DFT results

1. CuAg3Hf2P4 in Cm, No. 8: DFT (r2SCAN) (remark: doubtful: the cell and its end members may not have kept one structure) enthalpy of mixing ΔH_mix from the P-3m1 end members Cu2HfP2 and Ag2HfP2 11.21 meV/atom